Simulation summary

Q: What does DD-r2SCAN give for a nearest-neighbor Va_Zr–Va_O pair in HZO (space group Pc, #7) (O site, 1 Hf + 2 Zr neighbours at a mean 2.11 Å, net moment 1 μB at charge +1 and 0 μB at charge 0, metastable form at charge +1) (remark: such values missed their lab check)?
A: The E_rel (q = +1, from the q = 0 geometry) is 1.24 eV, the S (q = +1, from the q = 0 geometry) is 37, the ħω_eff, charge state q = +1, along the +1/0 configuration coordinate is 29 meV, the E_rel (q = 0, from the q = +1 geometry) is 1.46 eV, the S (q = 0, from the q = +1 geometry) is 39 and the ħω_eff, charge state q = 0, along the +1/0 configuration coordinate is 33 meV.

Task: estimate the r2SCAN meta-GGA result for C on O's site next to a vacancy of O in beta-Ga2O3 (space group C2/m) (on the O site with 3 Ga neighbours at a mean 1.91 Å and the O site with 4 Ga neighbours at a mean 2.01 Å, net spin 1 μB at charge -1 and 0 μB at charge -2, in a metastable form at charge -2) (remark: one charge is never the lowest (negative U); such values missed their lab check).
Answer: E_rel (q = -1, from the q = -2 geometry) 0.96 eV, S (q = -1, from the q = -2 geometry) 30, ħω_eff, charge state q = -1, along the -1/-2 configuration coordinate 26 meV, E_rel (q = -2, from the q = -1 geometry) 0.87 eV, S (q = -2, from the q = -1 geometry) 26 and ħω_eff, charge state q = -2, along the -1/-2 configuration coordinate 26 meV